DFT results

[rMGGAC] Na2MgSnSe4 in I-4, at 2 GPa (remark: doubtful: the run may have ended in a false, metastable or unconverged electronic or spin state): theoretical direct band gap = 2.794 eV
[BLYP+SOC] SrMgPt2Si2 in P-3m1, trigonal: N(E) within ~0.2 eV of EF = 0.383 states/eV per atom
[HSE06] Na3HF2 in Immm, +1.6% uniaxial strain along [001]: theoretical energy gap = 5.76 eV
[HSE06] ordered In0.8Al0.2As in Imm2, orthorhombic: conduction-band effective mass = 0.05 m_0
[SCAN] SrLaAu2P2 in P-3m1, trigonal: theoretical energy gap = 0.00 eV
[HISS+SOC] Ba2LiO2Br in R-3m, rhombohedral: theoretical direct band gap = 5.281 eV
[r2SCAN] LiIBr2 in P63/mmc, -1% uniaxial strain along [1-100]: E_strain = 0.188 meV atom⁻¹, uniaxial stress (tension positive) = -0.193 GPa
[r2SCAN] MoRhCu4 in F-43m, cubic: cell volume per atom = 12.3 Å3/atom
[r2SCAN] Rh2NiAl in P4/mmm, tetragonal: lowest optical phonon frequency at Γ (imaginary shown as negative) = 117.5 cm⁻¹
[BEEF-vdW] LaYSc2Sb2 in Imma, orthorhombic: theoretical energy gap = 0.00 eV
[HSE06] FeAsS in P2_1/c, monoclinic: theoretical energy gap = 1.43 eV; vs expt.: band gap = 0.78 eV
[r2SCAN] Hf2S in P6_3/mmc, hexagonal: cell parameter a = 3.382 Å, cell length c = 11.74 Å, crystal density = 11.11 g/cm3, ⟨dNN⟩ = 2.627 Å, shortest Hf–X distance (X in the first shell) = 2.627 Å, d_max from Hf to its first coordination shell = 2.627 Å; vs expt.: a = 3.37, c = 11.79 Å (anti-2Ha-NbS2 type), density = 11 g/cm³ (x-ray)